Al2Sb3F15 [P31m] by diffusion Monte Carlo on cohesion (with LDA's fixed nodes) => E_coh (DMC) 4.40 eV atom⁻¹
K4Mo2O5(O2)3 [P1], spin-restricted by r²SCAN+rVV10 => calculated band gap 2.60 eV
Mg2HgO3 [P6_3/mmc] by r²SCAN+rVV10 => formation enthalpy -2.15 eV atom⁻¹
YNb3O6 [P-62m] by r2SCAN => D_calc 6.02 g cm⁻³, decomposition energy (negative if stable) -26 meV per atom, cohesive energy E_c 7.04 eV atom⁻¹
KBaLaTi2ReO9 [P3m1] by HSE06 => magnetization M 0.00 μ_B/atom
CoPd5Si2 [Pmn21], (110) surface by r2SCAN => surface formation energy 1.54 J m⁻²
ScTi3N5 [P-1] by r2SCAN => D_calc 4.18 g cm⁻³, decomposition energy (negative if stable) 75 meV per atom, cohesive energy E_c 6.41 eV atom⁻¹
LiSiBO4 [Pc] by DD-r²SCANH => calculated band gap 10.87 eV